## HfTeSe2S2 (P-1)
DFT-LDA results
remark: doubtful: it includes the strain energy of another functional's geometry
E_mix (ref. HfTeSe4 and HfTeS4, both C2/m): 3.689 meV/atom